Crystal  System  Functional  Remark  Result
α-cristobalite SiO₂(101) surface with 4.9 single silanol groups per nm²  C atom (in C3H9O4Si; bonded to 3 H and C) of the adsorbed product of the step O-SiHMe(OEt)* + O3 → O-SiH(OEt)(OOOMe)* (earlier: SiHMe(OEt)2 binds at O-H and loses OEt as EtOH), adsorption density 0.61 nm⁻²  HSE06 ΔSCF on r²SCAN+rVV10 geometries  not checked against measurements; the product may have lower forms  core-level C 1s binding-energy shift (relative to C bonded to 3 H and C in gaseous SiHMe(OEt)2) -0.15 eV
fluorinated monoclinic HfO2(-111), with 18.3 F per nm²  C atom (bonded to O and 2 C; one of 2 alike) of intact adsorbed acetylacetone (enol), coverage 0.76 per nm²  PBEsol ΔSCF on r²SCAN+rVV10 geometries  not checked against measurements; the surface is metastable, as it has a lower form; a bond of the surface opens  C 1s binding energy shift referenced to the C bonded to O and 2 C in gas-phase Hacac, C-O bond length 1.25 Å, C-C bond lengths 1.43 to 1.50 Å 1.82 eV